DFT results

Within r2SCAN, Pd4AuCuSn4 in Pm (+3.6% uniaxial strain along [010]) is found to have a calculated bandgap energy of 0.00 eV.
La2CoNiCu2Si4 in P4mm (+3% biaxial strain in the (110) plane, other dimensions held) was studied in PBEsol, where its E_strain equals 24.20 meV per atom and its avg. in-plane stress (+ = tension) equals 7.590 GPa.
Fe5Si in P-62m, #189 (+1% biaxial strain in the (0001) plane, other dimensions held) was studied in OFR2 (remark: doubtful), where its E_strain equals 4.421 meV per atom and its avg. in-plane stress (+ = tension) equals 1.482 GPa.
Within GW (G0W0@PBE), Mg3ZnO4 in Pmmm, #47 (+2% biaxial strain in the (100) plane) is found to have a calculated bandgap energy of 4.97 eV.
Y2Sc2O in P4/mmm was studied in MACE-MPA-0 (machine-learned potential), where its frequency of the lowest Γ-point optical mode (negative values denote imaginary frequencies) equals 97.96 cm^-1.
Ta5Mn4Co in P4/mmm, #123 (at 16 GPa) was studied in r2SCAN, where its net magnetic moment μ equals 0.16 μB/atom.
CuAgAl2S2Te2 in P1, #1 (P1 order with 58% unlike pairs) was studied in PBEsol, where its calculated bandgap energy equals 0.76 eV.
V4CoNi4 in I4/mmm was studied in r2SCAN, where its calculated bandgap energy equals 0.00 eV.
Within r2SCAN, Re3Ru in Imm2 (-1.2% uniaxial strain along [001]) is found to have a lattice constant a of 2.751 Å, a lattice parameter b of 8.816 Å, a unit-cell parameter c of 4.724 Å, a ρ of 19.12 g/cc, a mean NN distance of 2.691 Å and a d_min(Re–first shell) of 2.688 Å.
Within vdW-DF-cx, In5N2P3 in Imm2, #44 (remark: doubtful: it includes the strain energy of another functional's geometry) is found to have a ΔE_f of -0.08 eV per atom.
B4NP2As in P3m1 (at 10 GPa) was studied in PET-MAD-S 1.6 (machine-learned potential), where its volume equals 10.3 Å3/atom.
Within PBEsol, CaSnS2 in P4/nmm, #129 (started as Pmn21) is found to have a bulk modulus B_0 of 60 GPa.
Sr2CuH6 in P-3m1, #164 was studied in PBEsol, where its ρ equals 4.207 g/cc, its mean NN distance equals 1.915 Å, its lattice constant a equals 5.119 Å, its unit-cell parameter c equals 4.258 Å and its mean distance d_avg of the 6 nearest atoms from the Cu site equals 1.732 Å.
In2GaAs3 in C2/m (at 4 GPa) was studied in HSE06, where its DOS near E_F (about ±0.4 eV) equals 0.230 states/eV per atom.
Within PET-OMat-S (machine-learned potential), BaMgAg2V2O8 in P-3, #147 (remark: without LO-TO splitting) is found to have a highest-frequency Γ mode without LO–TO splitting of 839 cm^-1.
In experiments on CdGa2O4 (Fd-3m), the formation enthalpy is -1355 kJ/mol (298 K). Within WC, cadmium gallate in P-42m, #111 is found to have a ΔE_f of -1.52 eV per atom.
CdI2-type vanadium ditelluride (-0.5% uniaxial strain along [0001]) was studied in rev-vdW-DF2+SOC, where its net magnetic moment μ equals 0.26 μB/atom.
Ni6Cu2Zn in Fmmm was studied in LDA+SOC, where its DOS near E_F (about ±0.2 eV) equals 1.392 states/eV per atom, its largest atomic spin magnetic moment equals 0.287 μB and its highest atom-resolved orbital moment m_L in absolute value equals 0.034 μB.
Within PBEsol, A15 trimolybdenum silicide (-1.5% uniaxial strain along [001]) (remark: doubtful) is found to have a DOS near E_F (about ±0.2 eV) of 0.492 states/eV per atom.
Ag4PdCu3 in C2/m, #12 was studied in r2SCAN, where its volume equals 15.0 Å3/atom.
Within PBEsol, Rb2HgF6 in Fm-3m (on the lattice of Cs2HgF6) is found to have a calculated bandgap energy of 0.00 eV.
Within LDA, ZrTiGeSi3 in C2, #5 (+2.4% uniaxial strain along [001]) is found to have a DOS near E_F (about ±0.2 eV) of 0.359 states/eV per atom, an E_strain of 7.806 meV per atom and a σ_uniaxial (tensile > 0) of 6.733 GPa.
Within HSE06, AgAu3Hg4S4 in P-1, #2 (+3% biaxial strain in the (100) plane) is found to have a calculated lowest direct bandgap of 1.881 eV, an E_strain of 4.769 meV per atom and an avg. in-plane stress (+ = tension) of 0.895 GPa.
Y3ScGa2Se6 in Cm, #8 (+1.6% biaxial strain in the (100) plane, other dimensions held) was studied in HISS, where its DOS near E_F (about ±0.4 eV) equals 0.392 states/eV per atom, its E_strain equals 5.057 meV per atom and its avg. in-plane stress (+ = tension) equals 2.017 GPa.